When Cs2HgSnTe4 (cesium mercury tin telluride) (space group P4/nbm, tetragonal) is calculated with Boltzmann equation in r2SCAN+rVV10, the ratio of coherence conductivity κc to total lattice thermal conductivity κL at 300 K (BTE with the r2SCAN functional) is 14.00 %, the ratio of κL in the most conductive direction to that in the least conductive at 300 K (Boltzmann transport, r²SCAN) is 1.67, the 300 K lattice thermal conductivity (LTC) in the lowest-κ direction from r2SCAN Boltzmann transport calculations is 0.50 W/(m K), the average frequency-normalised phonon linewidth at 300 K (Boltzmann transport, r2SCAN) is 4.10 % and the average κ_lat (r2SCAN+vdW, 300 K) is 0.61 W/(m K).